At the GGA-PBEsol level, tantalum phosphide (TaP) in P-6m2 shows a formation energy of -1.02 eV per atom.

According to PBE0, ordered Mg0.5Cd0.5Te in I-42d has a theoretical band gap of 3.04 eV.

According to PET-OMat-S (machine-learned potential), PdCoGaAl in P4mm (at p = 6 GPa) has a volume of 12.8 Å³ per atom.

At the r²SCAN+rVV10 level, AuN2 in Fmmm shows a density of 8.320 g/cm³, a mean distance to the nearest neighbour of 1.972 Å, a lattice constant a of 3.022 Å, a lattice constant b of 6.609 Å, a lattice constant c of 8.992 Å and a mean distance from the N site to its 2 nearest neighbours of 1.972 Å.